compound  symmetry  system  functional  remark  result
Ni2GaO4  Fd-3m  element: Ga  r²SCAN, with a core hole  -  average Ga 2p3/2 binding energy (core-hole method) 1116.04 eV; span of 2p3/2 XPS binding energies over all gallium sites 0.00 eV
Sr2Pb  Pnma  -  HSE06 hybrid DFT  -  calculated band gap 0.26 eV
Sc8CS4  R-3m  -  r2SCAN meta-GGA  -  mass density 3.36 g/cm3; energy relative to competing phases 34 meV per atom; cohesive energy 5.42 eV per atom; N(EF) 0.43 per eV per atom
Cu11Ag9  Cm  -  r2SCAN meta-GGA  -  ΔHf 0.10 eV per atom
CaLaGe3  Cmcm  -  r2SCAN meta-GGA  -  mass density 5.40 g/cm3; energy relative to competing phases 46 meV per atom; cohesive energy 4.25 eV per atom; N(EF) 0.37 per eV per atom
La2(SO4)3  R-3c  neutral vacancy on the O sublattice (V_{O})  r2SCAN meta-GGA  -  change in total cell magnetization due to one vacancy 0.00 μB
Sc5Si4 (100)  Pnma  -  DFT (PBEsol)  -  work function 3.61 eV
Pd5Te7 (110)  C2/m  -  r2SCAN meta-GGA  -  work function 4.70 eV
Sc3VO6  R-3  -  r²SCAN+rVV10  the magnetic order is undecided  maximum local moment m_max 1.52 μB; μ0M 0.20 T; FM stabilisation energy against the most favourable competing order 1 meV per magnetic atom
Mg2Sn2AsP3  C2  -  r2SCAN meta-GGA  -  cell volume per atom 25.6 Å³/atom
Mg4Te3S (100)  Pmn2_1  -  r²SCAN+rVV10  -  surface energy 0.49 J m-2
Hf2Ag  I4/mcm  -  r²SCAN+rVV10  -  cell volume per atom 20.3 Å³/atom
Sc4Co3Ru  P4/mmm  -  r2SCAN meta-GGA  -  magnetization M 0.00 μ_B/atom
YCoW2O8  P-1  -  r²SCAN+U  -  ΔHf -2.47 eV per atom
Fe3Ni (113)  Cmmm  -  r2SCAN meta-GGA  -  work function 4.61 eV
Y6SbS4  C2/m  -  r2SCAN meta-GGA  -  mass density 4.89 g/cm3; energy relative to competing phases 45 meV per atom; cohesive energy 5.43 eV per atom; N(EF) 0.40 per eV per atom